Q: What does HSE06 give for Cr2Se3 (P-1, triclinic)?
A: The calculated single-spin-channel band gap is 1.88 eV.

Task: estimate the r2SCAN result for ZrRhAg2 (I4/mmm, tetragonal).
Answer: unscreened Drude plasma energy 4.41 eV, minimum unscreened plasma energy over polarizations 3.03 eV, lowest plasmon frequency 11.26 eV, solar absorptance at zero transmittance 48 %, T_lum (film thickness 10 nm) 15 % and width of the energy range where the principal components of Re ε differ in sign 0.00 eV

Q: What does r2SCAN give for LaNiZn2Ga (P4/mmm)?
A: The cell volume per atom is 19 Å³/atom.

Q: What does r2SCAN give for Ag8SeCl6 (R-3, rhombohedral)?
A: The electron effective mass m* is 0.24 m_0.

Task: estimate the r2SCAN result for Zr6RuGe2 (P-62m).
Answer: number of electrons in occupied 4d states per Zr atom 3.0, zirconium 4d band centre (filled states only, Fermi level at zero) -1.70 eV, number of electrons in occupied 4d states per Ru atom 7.3, ruthenium 4d band centre (filled states only, Fermi level at zero) -2.78 eV, number of electrons in occupied 4s states per Ge atom 1.4 and germanium 4s band centre (filled states only, Fermi level at zero) -8.75 eV

Task: estimate the r2SCAN result for InSnO2 (R-3m, rhombohedral).
Answer: d_NN(In–O) 2.19 Å and d_NN(Sn–O) 2.29 Å

Q: What does r2SCAN+rVV10 give for C16H16ClNO2S2 (Pc)?
A: The formation energy relative to the convex hull is 203 meV/atom, the E_coh is 4.85 eV/atom and the density ρ is 1.58 g cm⁻³.

Task: estimate the r2SCAN result for LaTmS3 (P21/m).
Answer: d_NN(Tm–S) 2.60 Å and d_NN(La–S) 2.88 Å

Q: What does r2SCAN give for ScWN3 (P21/m)?
A: The shear modulus G is 61.8 GPa, the elastic modulus (E) is 162 GPa, the Poisson coefficient is 0.31, the density ρ is 6.48 g cm⁻³, the hydrostatic bulk modulus is 140 GPa and the universal anisotropy factor A_U is 0.80.

Task: estimate the r2SCAN+U+rVV10 result for Hg3VO2F6 (C2/m).
Answer: cell volume per atom 14 Å³/atom

Q: What does r2SCAN give for CuAg3Zn4 (P4/mmm, tetragonal)?
A: The Im ε_inter at ħω = 0.5 eV is 56, the Im ε_inter at ħω = 0.75 eV is 17, the Im ε_inter at ħω = 1 eV is 5.5, the Im ε_inter at ħω = 1.25 eV is 2.4, the Im ε_inter at ħω = 1.5 eV is 1.4 and the Im ε_inter at ħω = 2 eV is 5.4.

Q: What does r2SCAN give for MgNiZn (Imma, orthorhombic)?
A: The density of states at the Fermi level is 0.42 per eV per atom.

Q: What does r2SCAN give for LaMgNi2Zn2 (P-3m1, trigonal)?
A: The ω_p is 4.02 eV, the root-mean-square Fermi velocity is 5.15 ×10⁵ m/s, the λ × ρ_0 is 16.6 ×10⁻¹⁶ Ω m², the smallest principal plasma frequency is 2.92 eV, the maximum plasma frequency is 4.47 eV and the ρ_0λ along the best axis is 13.6 ×10⁻¹⁶ Ω m².

Q: What does r2SCAN shifted to the HSE06 gap give for Zr3Ni4As4 (I-42m, tetragonal)?
A: The refractive index extrapolated to infinite wavelength is 4.09, the clamped-ion dielectric permittivity ε(∞) is 16.7, the RI at 589 nm is 4.48, the optical anisotropy Δn in the long-wavelength limit is 0.042, the 589 nm birefringence is 0.194 and the threshold energy for direct absorption of 1 per micrometer is 1.23 eV.

Task: estimate the r2SCAN+rVV10 result for TcI2F2 (Immm, orthorhombic).
Answer: splitting between the top valence band and the next same-spin band 0.03 eV

Task: estimate the r2SCAN+rVV10 result for C24H32N6NiO12 (P-1, triclinic).
Answer: electric field gradient V_zz at Ni 0.78 ×10²¹ V/m², EFG asymmetry parameter η at the Ni site 0.98, magnitude of C_Q(Ni) 3.06 MHz and highest-frequency Ni NQR line 1.76 MHz

Q: What does r2SCAN give for ScRhPt6 (P4/mmm, tetragonal)?
A: The number of electrons in occupied 3d states per Sc atom is 1.8, the scandium 3d band centre (filled states only, Fermi level at zero) is -3.20 eV, the number of electrons in occupied 4d states per Rh atom is 8.2, the rhodium 4d band centre (filled states only, Fermi level at zero) is -2.53 eV, the number of electrons in occupied 5d states per Pt atom is 8.9 and the platinum 5d band centre (filled states only, Fermi level at zero) is -3.48 eV.

Q: What does r2SCAN give for LaFeSiN (P4/nmm, tetragonal)?
A: The J_s is 0.36 T and the degree of spin polarisation at the Fermi energy is 65 %.

Q: What does r2SCAN give for Pt12CuZn3 (P4/mmm)?
A: The absorptive part ε_2 of the interband dielectric function averaged from 800 to 2500 nm is 49.

Q: What does HSE06 give for CuMg14AlO16 (P4/mmm)?
A: The calculated fundamental gap including spin–orbit effects is 2.36 eV.

Task: estimate the r2SCAN result for MnPt6Ga (P4/mmm, tetragonal).
Answer: shear modulus G 74.7 GPa, elastic modulus (E) 202 GPa, Poisson coefficient 0.35, density ρ 18 g cm⁻³, hydrostatic bulk modulus 232 GPa and universal anisotropy factor A_U 0.36

Q: What does r2SCAN+rVV10 shifted to the HSE06 gap give for C16H18O6 (P-1, triclinic)?
A: The refractive index n at 45° from [100] (λ = 589 nm) is 1.52, the principal refractive index at 589 nm (31° from b) is 1.82 and the refractive index at 589 nm in another direction 45° from the a axis is 2.37.

Q: What does r2SCAN+rVV10 give for Cs6BrCl5 (C2/m, monoclinic)?
A: The energy separation between the two highest valence bands is 0.00 eV.

Q: What does r2SCAN give for α-BaZr(PO4)2 (C2/m)?
A: The electron effective mass m* is 2.40 m_0.

Task: estimate the r2SCAN result for VPd6Zn5 (Cmmm, orthorhombic).
Answer: number of electrons in occupied 3d states per V atom 3.8, vanadium 3d band centre (filled states only, Fermi level at zero) -1.58 eV, number of electrons in occupied 4d states per Pd atom 9.5, palladium 4d band centre (filled states only, Fermi level at zero) -3.37 eV, number of electrons in occupied 3d states per Zn atom 10 and zinc 3d band centre (filled states only, Fermi level at zero) -7.43 eV

Task: estimate the r2SCAN shifted to the HSE06 gap result for ZnSb2O4 (P4_2/mbc, tetragonal).
Answer: refractive index extrapolated to infinite wavelength 2.10, clamped-ion dielectric permittivity ε(∞) 4.42, RI at 589 nm 2.18, optical anisotropy Δn in the long-wavelength limit 0.046, 589 nm birefringence 0.056 and V_d 19

Q: What does r2SCAN give for Zr2PtCu (P21/m)?
A: The Im ε_inter at ħω = 0.5 eV is 56, the Im ε_inter at ħω = 0.75 eV is 51, the Im ε_inter at ħω = 1 eV is 43, the Im ε_inter at ħω = 1.25 eV is 32, the Im ε_inter at ħω = 1.5 eV is 30 and the Im ε_inter at ħω = 2 eV is 18.

Q: What does r2SCAN give for Y3CuSnS7 (P6_3, hexagonal)?
A: The elastic modulus c11 is 114 GPa, the elastic modulus c12 is 41.0 GPa, the elastic modulus c13 is 47.8 GPa, the elastic modulus c33 is 79.7 GPa and the elastic modulus c44 is 31.5 GPa.

Task: estimate the r2SCAN+U result for Cr(PO4)(OH) (P-1, triclinic).
Answer: density of states at the Fermi level 0.058 per eV per atom

Task: estimate the r2SCAN+rVV10 result for C7H7N5O3 (P-1).
Answer: mean atoms-in-molecules (AIM) charge on C 1.07 e, mean atoms-in-molecules (AIM) charge on H 0.38 e, mean atoms-in-molecules (AIM) charge on O -1.20 e and mean atoms-in-molecules (AIM) charge on N -1.32 e

Task: estimate the r2SCAN result for AcOBr (P4/nmm, tetragonal).
Answer: electric field gradient V_zz at Ac 21.6 ×10²¹ V/m², EFG asymmetry parameter η at the Ac site 0.00, electric field gradient V_zz at O 0.099 ×10²¹ V/m², EFG asymmetry parameter η at the O site 0.00, magnitude of C_Q(O) 0.061 MHz and highest-frequency O NQR line 0.018 MHz

Q: What does r2SCAN give for LaYAg2Sn2 (P3m1)?
A: The absorptive part ε_2 of the interband dielectric function averaged from 800 to 2500 nm is 16.